DFT results

## clean monoclinic HfO₂(001) slab, surface Hf atom (bonded to 5 O, and to N of the adsorbate; 0.8 Å below the adsorbate-free surface's top heavy atom) beside intact adsorbed aniline, adsorbed at a surface density of 0.95 × 10¹⁴ per cm²
PBEsol ΔSCF on r2SCAN+rVV10 geometries results
remark: its lab check passed, but had no case like this; the surface is metastable, as it has a lower form; less sure for a transition metal in a compound
Hf 4f7/2 BE shift from the substrate signal: -0.04 eV